DFT results

Ba3HfTi2O9 (P-3m1, trigonal) was studied in PBE, where its average electron effective mass equals 0.67 m_0.
Within GLLB-SC, zinc-blende InP (F-43m) is found to have an average electron effective mass of 0.08 m_0. In the lab, InP (F-43m) shows an electron mass of 0.077 m_e (conductivity).
Cs2TeSe2 (Cmc2_1, orthorhombic) was studied in PW91, where its average electron effective mass equals 0.54 m_0.
Within PBE+D3(BJ), a free-standing 2D crystal of HfZr2SnS8 (Cm, monoclinic) (2 ML) (remark: doubtful: differences from other cells or methods may come from unequal k-meshes, smearings or other settings) is found to have an average electron effective mass of 0.39 m_0.